DFT results

* InAl$_2$PAs$_2$ [P3m1], -2.25% uniaxial strain along [1-100]: GW (G₀W₀@PBE) computed lowest direct bandgap 1.587 eV
* TiSi$_2$C$_3$ [P3m1], +0.75% biaxial strain in the (0001) plane: HSE06 computed lowest direct bandgap 2.152 eV